monoclinic Ni2FeB2 (C2/m); DFT-PBEsol; mean atomic volume: 9 Å3/atom
orthorhombic Rh3ScY2 (Cmmm); r²SCAN+SOC (remark: doubtful: it includes the strain energy of another functional's geometry); formation energy per atom: -0.9 eV/atom
tetragonal Cu2Ag3 (I4/mmm); r²SCAN+D4; mean atomic volume: 15 Å3/atom
(110) cubic AgAuScY surface (F-43m), 9.8 Å thick layer; DFT (r2SCAN); vacuum work function: 3.4 eV